crystal  space group  system  method  remark  mean in-plane stress, positive in tension [GPa]
Y3ZrRh4  P4/mmm, #123  -2% biaxial strain parallel to (001)  DFT-r2SCAN  -  -4.073
ordered GaTe0.5Se0.5  Ima2, #46  +3% biaxial strain parallel to (001)  rMS-RPBEl  -  1.413
ordered Ba3Mo0.5W0.5O6  R-3, #148  -2% biaxial strain parallel to (10-10)  DFT-r2SCAN  -  -2.356
CoNiP  P4/nmm, #129  -1.5% biaxial strain parallel to (100)  DFT-r2SCAN  -  -6.216
Sc5CoGa4  P4/mmm, #123  -2% biaxial strain parallel to (001)  DFT-PBEsol  -  -1.372
SrCaPt4Sb4  P4mm  +1.5% biaxial strain in the (001) plane  DFT-r2SCAN  -  1.262
Sc6WO12  R-3, #148  +2.4% biaxial strain parallel to (0001)  DFT-r2SCAN  -  7.025
AgCu4CoSn2  Pmm2  +2% biaxial strain in the (010) plane  optPBE-vdW  -  2.872
CoRu5Sn6  C2/m, #12  -2.4% biaxial strain parallel to (001)  DFT-HSE06  doubtful  -5.001
VMnIrRh  Pmmm, #47  ε_biax = +4.5% in the (001) plane, all other strains zero  DFT-r2SCAN  doubtful  16.34
HgPb3Se2Te2  Cmmm  +2.4% biaxial strain in the (010) plane  DFT-r2SCAN  -  2.562
Sn6TeSe  Pmm2  +1.6% biaxial strain in the (010) plane, other dimensions held  DFT-PBEsol  -  1.900
Sb2InSn  P4/mmm, #123  -2% biaxial strain parallel to (001)  HISS  -  -3.846
dialuminium titanium pentaoxide (Al2TiO5)  Pnnm, #58  +2% biaxial strain parallel to (010)  DFT-PBEsol  -  5.178
orthorhombic perovskite calcium zirconium trioxide  -  ε_biax = +2.4% in the (010) plane, all other strains zero  DFT-PBEsol  -  8.613
beta-tellurium(IV) oxide  -  -4.5% biaxial strain parallel to (001)  rev-vdW-DF2  -  -4.010